r²SCAN+rVV10 predicts that the reaction SiH2Cl* + H* → SiH2* + HCl(g) (elimination from an adsorbed fragment; the group's Cl leaves with the other site's H, and its Si atom bonds to that site) at an atom of a step's edge and a top atom bonded to it (C-SiH2Cl and Si-H) on stepped 4H-SiC(0001) surface with bilayer steps, H-terminated except at the reaction site (2.62 nm² cell) (remark: not checked against measurements; the reference surface relaxed to a lower form) has an activation energy of 2.84 eV.
HSE gives Sn interstitial migration in B1 magnesium oxide (path: the lowest for long-range travel, charge +2) (remark: not checked against measurements) a minimum eigenvalue of ΔPij = Pij(saddle) − ⟨Pij(ground state)⟩, averaged over orientations, P being the elastic dipole tensor (positive for expansion) of -6.6 eV, an intermediate principal value of the saddle-point elastic dipole tensor relative to the orientation-averaged ground state (positive = expansive) of 4.8 eV and a largest principal value of the saddle-point elastic dipole tensor relative to the orientationally averaged ground-state dipole tensor (positive for lattice expansion) of 17.4 eV.
r²SCAN-D4/SMD//B3LYP-D4 predicts that the aqueous cleavage of the Si-Sb bond of SiH2(OH)-SbH2 (a cluster model of antimony-doped silicon) by HF2⁻ with NH4⁺ (3 further explicit waters, etchant at 1 mol/L, its parts already together, associative path) (remark: this method missed its lab check; in ωB97M-V/SMD it lies below a neighboring minimum, so is no barrier from that side) has a Gibbs free energy change at 25 °C from the isolated reactants to the third transition state (transfer of hydrogen) of 14.8 kJ/mol.
harmonic transition-state theory on r²SCAN+rVV10//rev-vdW-DF2 predicts that the dissociation of adsorbed CH3OH into adsorbed CH3O and H on O-precovered Mo(110) (10.7 O atoms per nm²) (1.12 nm² cell) (remark: the same calculation in rev-vdW-DF2 missed its lab check on clean surfaces' barriers; the layer rearranges into a lower form than its reference; the layer has a lower arrangement that the search missed) has a log10 of the site-normalized backward rate constant in s⁻¹ at unit coverages, 300 °C of -4.7.
CCSD(T)//ωB97X-D3(BJ) predicts that gaseous Co(NO) (name: nitrosylcobalt) (remark: a ground state's spin is unsure; lacks the spin-orbit correction) has an IP_vert of 7.19 eV.
r²SCAN predicts that Fe diffusion by exchange with a vacancy in hexagonal pentatitanium trisilicide (Ti5Si3) [#193] (on Ti's site, paired with a vacancy of Ti) (remark: this method missed its lab check; a lower path may be missing) has an Ea for diffusion at constant cv of 2.68 eV.
ωB97M-V/SMD//B3LYP-D4 gives TS1 of the acid hydrolysis, with H3O⁺ in aqueous solution, of the Si-O bond linking SiF3 and OSi(OH)3 in a SiO2 cluster model (1 further explicit water, etchant at 1 mol/L, associative path; at this point: Si-O forms) a Wiberg bond order between the central Si and the leaving O of 0.76, a q_IAO(central Si) of 2.12 e, an IAO charge q(O) of the leaving atom of -1.02 e and a Wiberg index of the developing Si···O bond of 0.11.
CCSD(T)//ωB97X-D3(BJ) predicts that SiBr3OCH3 + CH3OH → SiBr2(OCH3)2 + HBr (gas-phase protonolysis) (remark: the same calculation in ωB97M-V missed its lab check on activation energies; its basis overbinds saddles with such heavy atoms, so the barrier is probably too low) has an enthalpy of the singlet transition state relative to the separated reactants at 298 K of 51.2 kJ/mol.